When a Ga atom (bonded to 4 O; 3.84 Å from the defect) at interstitial H (charge -1; as a hydroxyl; nearest metals Ga at 2.4 Å, Ga at 2.4 Å, Ga at 2.8 Å, Ga at 3.0 Å and Ga at 3.3 Å) in amorphous Ga2O3 is calculated with LAK on r2SCAN geometries (remark: such values missed their lab check; a learned potential made the glass; metals trap two of the electrons, and in HSE06 such forms are almost never as stable as charge +1; includes a lasting rearrangement of the glass), the C_Q(⁷¹Ga) is 20.8 MHz.

When a Ga atom (bonded to 5 O at 1.89 to 2.02 Å) in a-In-Ga-O (cation ratio In:Ga = 1:2) (defect-free, melt-quenched sample 1) is calculated with LAK on r2SCAN geometries (remark: such values missed their lab check; a learned potential made the glass), the C_Q(⁷¹Ga) is 17.1 MHz.

We ran r²SCAN on a Ga atom (with a share of the trapped electrons; neighbours O at 1.86, 1.87 and 1.88 Å; nearest metal Ga at 2.40 Å; 2.53 Å from the defect) at an O vacancy holding one H (charge -1; as H on metal; the missing O was bonded to 1 In and 2 Ga; nearest metals Ga at 1.6 Å, In at 2.1 Å, Ga at 2.5 Å, Zn at 3.4 Å and In at 3.5 Å) in amorphous InGaZnO4 of low density (5.53 g/cm³) (remark: such values missed their lab check; a learned potential made the glass; metals trap two of the electrons, and in HSE06 such forms are almost never as stable as charge +1; includes a lasting rearrangement of the glass) and found that its C_Q(⁷¹Ga) is 17.4 MHz and its asymmetry parameter η of the electric field gradient tensor is 0.71.

When a Ga atom (bonded to 4 O at 1.84 to 1.87 Å) in amorphous multicomponent oxide with In, Ga and Zn cations in a mole ratio of 2:2:1 (defect-free, melt-quenched sample 7) is calculated with r²SCAN (remark: such values missed their lab check; a learned potential made the glass), the C_Q(⁷¹Ga) is -11.8 MHz and the asymmetry parameter η of the electric field gradient tensor is 0.84.

We ran LAK on r2SCAN geometries on a Ga atom (bonded to 4 O; to 5 O without the defect; 3.43 Å from the defect) at an O vacancy holding one H (charge -1; as H on metal; the missing O was bonded to 1 Ga and 3 Zn; nearest metals Ga at 1.7 Å, Zn at 2.0 Å, Zn at 2.5 Å, Zn at 2.6 Å and Zn at 3.3 Å) in amorphous multicomponent oxide with In, Ga and Zn cations in a mole ratio of 1:1:4 (remark: such values missed their lab check; a learned potential made the glass; it may ionize in a larger cell; metals trap two of the electrons, and in HSE06 such forms are almost never as stable as charge +1; includes a lasting rearrangement of the glass) and found that its C_Q(⁷¹Ga) is -21.3 MHz.

We ran r²SCAN on a Ga atom (bonded to 4 O; 3.54 Å from the defect) at an O vacancy (charge +2; the missing O was bonded to 2 Ga and 2 Zn; nearest metals Ga at 2.1 Å, Zn at 2.4 Å, Zn at 2.8 Å, Ga at 3.0 Å and Zn at 3.4 Å) in a-Ga-Zn-O (cation ratio Ga:Zn = 1:2) (remark: such values missed their lab check; a learned potential made the glass; includes a lasting rearrangement of the glass) and found that its C_Q(⁷¹Ga) is 17.9 MHz and its asymmetry parameter η of the electric field gradient tensor is 0.72.

We ran LAK on r2SCAN geometries on a Ga atom (bonded to 5 O at 1.88 to 2.03 Å) in a-Ga-Zn-O (cation ratio Ga:Zn = 2:1) (defect-free, melt-quenched sample 2) (remark: such values missed their lab check; a learned potential made the glass) and found that its C_Q(⁷¹Ga) is -12.0 MHz.

We ran LAK on r2SCAN geometries on a Ga atom (bonded to 4 O; 2.65 Å from the defect) at an O vacancy (charge +2; the missing O was bonded to 1 In and 2 Ga; nearest metals Ga at 1.9 Å, In at 2.5 Å, Ga at 2.7 Å, In at 3.4 Å and Ga at 3.5 Å) in a-In-Ga-O (cation ratio In:Ga = 1:1) (remark: such values missed their lab check; a learned potential made the glass; includes a lasting rearrangement of the glass) and found that its C_Q(⁷¹Ga) is -23.8 MHz.

We ran r²SCAN on a Ga atom (bonded to 4 O; to 5 O without the defect; 2.36 Å from the defect) at an O vacancy (charge +2; the missing O was bonded to 1 In, 2 Ga and 1 Zn; nearest metals Ga at 2.4 Å, Zn at 2.5 Å, In at 2.5 Å, Ga at 2.8 Å and Ga at 3.6 Å) in amorphous multicomponent oxide with In, Ga and Zn cations in a mole ratio of 1:2:1 (remark: such values missed their lab check; a learned potential made the glass) and found that its C_Q(⁷¹Ga) is 14.6 MHz and its asymmetry parameter η of the electric field gradient tensor is 0.69.

We ran r2SCAN with semicore states on a Ga atom (bonded to 4 O at 1.84 to 1.88 Å) in amorphous multicomponent oxide with In, Ga and Zn cations in a mole ratio of 3:1:1 (defect-free, melt-quenched sample 3) (remark: such values missed their lab check; a learned potential made the glass) and found that its C_Q(⁷¹Ga) is -18.6 MHz.

We ran r²SCAN on a Ga atom (with a share of the trapped electrons; neighbours O at 1.85, 1.88 and 1.90 Å; nearest metal In at 2.55 Å; 1.7 Å from the defect) at an O vacancy (charge 0; the missing O was bonded to 1 In, 1 Ga and 2 Zn; nearest metals Ga at 1.7 Å, In at 1.9 Å, Zn at 2.4 Å, Zn at 2.9 Å and Zn at 2.9 Å) in amorphous multicomponent oxide with In, Ga and Zn cations in a mole ratio of 3:1:2 (remark: such values missed their lab check; a learned potential made the glass; includes a lasting rearrangement of the glass) and found that its C_Q(⁷¹Ga) is -15.1 MHz and its asymmetry parameter η of the electric field gradient tensor is 0.75.

We ran r²SCAN on a Ga atom (bonded to 4 O at 1.79 to 1.89 Å) in amorphous multicomponent oxide with In, Ga and Zn cations in a mole ratio of 1:3:6 (defect-free, melt-quenched sample 2) (remark: such values missed their lab check; a learned potential made the glass) and found that its C_Q(⁷¹Ga) is 20.3 MHz and its asymmetry parameter η of the electric field gradient tensor is 0.88.

When a Ga atom (bonded to 6 O; 3.86 Å from the defect) at interstitial H (charge -1; as a hydroxyl; nearest metals Ga at 2.4 Å, Zn at 2.5 Å, Zn at 2.5 Å, Ga at 2.8 Å and In at 3.0 Å) in amorphous multicomponent oxide with In, Ga and Zn cations in a mole ratio of 1:4:1 is calculated with r²SCAN (remark: such values missed their lab check; a learned potential made the glass; it may ionize in a larger cell; metals trap two of the electrons, and in HSE06 such forms are almost never as stable as charge +1), the C_Q(⁷¹Ga) is -7.6 MHz and the asymmetry parameter η of the electric field gradient tensor is 0.67.

We ran r2SCAN with semicore states on a Ga atom (bonded to 5 O at 1.83 to 2.16 Å) in amorphous In-Ga-Zn oxide (In:Ga:Zn = 3:2:1) (defect-free, quenched sample 1) (remark: such values missed their lab check; a learned potential made the glass; the sign means little, as η is near 1) and found that its C_Q(⁷¹Ga) is -18.5 MHz.

When a Ga atom (bonded to 4 O; 3.70 Å from the defect) at interstitial H (charge -1; as H on metal; nearest metals Ga at 1.9 Å, In at 2.0 Å, Zn at 2.5 Å, In at 3.0 Å and In at 3.1 Å) in amorphous multicomponent oxide with In, Ga and Zn cations in a mole ratio of 2:1:1 is calculated with r²SCAN (remark: such values missed their lab check; a learned potential made the glass; usually not the lowest form at this charge), the C_Q(⁷¹Ga) is 15.6 MHz and the asymmetry parameter η of the electric field gradient tensor is 0.64.

When a Ga atom (with a share of the trapped electrons; neighbours O at 1.88, 1.90 and 1.91 Å; nearest metal Zn at 2.68 Å; 1.43 Å from the defect) at an O vacancy (charge 0; the missing O was bonded to 1 Ga and 3 Zn; nearest metals Ga at 1.4 Å, Zn at 1.7 Å, Zn at 2.0 Å, Zn at 2.2 Å and In at 2.9 Å) in amorphous In-Ga-Zn oxide (In:Ga:Zn = 1:1:2) is calculated with LAK on r2SCAN geometries (remark: such values missed their lab check; a learned potential made the glass), the C_Q(⁷¹Ga) is 11.6 MHz and the asymmetry parameter η of the electric field gradient tensor is 0.21.

When a Ga atom (bonded to 4 O; 3.33 Å from the defect) at interstitial H (charge +1; as a hydroxyl; nearest metals Ga at 2.3 Å, Zn at 2.4 Å, Zn at 2.7 Å, Zn at 2.7 Å and Ga at 3.2 Å) in amorphous In-Ga-Zn oxide (In:Ga:Zn = 1:3:2) is calculated with HSE06 on r2SCAN geometries (remark: such values missed their lab check; a learned potential made the glass; the sign means little, as η is near 1), the C_Q(⁷¹Ga) is -17.0 MHz.

We ran LAK on r2SCAN geometries on a Ga atom (bonded to 5 O; 3.63 Å from the defect) at interstitial H (charge -1; as H on metal; nearest metals Zn at 1.7 Å, Ga at 1.7 Å, Zn at 3.1 Å, Ga at 3.2 Å and Zn at 3.2 Å) in amorphous Ga-Zn oxide (Ga:Zn = 5:1) (remark: such values missed their lab check; a learned potential made the glass; usually not the lowest form at this charge; includes a lasting rearrangement of the glass) and found that its C_Q(⁷¹Ga) is 12.7 MHz.

When a Ga atom (bonded to 5 O at 1.83 to 2.06 Å) in amorphous multicomponent oxide with In, Ga and Zn cations in a mole ratio of 4:2:3 (defect-free, melt-quenched sample 3) is calculated with HSE06 on r2SCAN geometries (remark: such values missed their lab check; a learned potential made the glass), the C_Q(⁷¹Ga) is -19.2 MHz.

We ran HSE06 on r2SCAN geometries on a Ga atom (bonded to 5 O; 3.87 Å from the defect) at an O vacancy holding two H (charge 0; as two H on metals; the missing O was bonded to 3 In and 1 Zn; nearest metals In at 1.9 Å, In at 2.5 Å, In at 2.5 Å, Zn at 2.6 Å and In at 3.6 Å) in amorphous In-Ga-Zn oxide (In:Ga:Zn = 5:1:3) (remark: such values missed their lab check; a learned potential made the glass) and found that its C_Q(⁷¹Ga) is -18.5 MHz.

When a Ga atom (bonded to 4 O at 1.79 to 1.90 Å) in amorphous multicomponent oxide with In, Ga and Zn cations in a mole ratio of 2:3:1 (defect-free, melt-quenched sample 2) is calculated with r²SCAN (remark: such values missed their lab check; a learned potential made the glass), the C_Q(⁷¹Ga) is 22.1 MHz and the asymmetry parameter η of the electric field gradient tensor is 0.88.

We ran LAK on r2SCAN geometries on a Ga atom (bonded to 4 O; 3.16 Å from the defect) at an O vacancy holding one H (charge -1; as H on metal; the missing O was bonded to 2 Ga and 2 Zn; nearest metals Ga at 1.5 Å, Ga at 1.6 Å, Zn at 1.9 Å, Zn at 2.4 Å and Zn at 2.9 Å) in a-Ga-Zn-O (cation ratio Ga:Zn = 1:1) (remark: such values missed their lab check; a learned potential made the glass; metals trap two of the electrons, and in HSE06 such forms are almost never as stable as charge +1) and found that its C_Q(⁷¹Ga) is 21.7 MHz.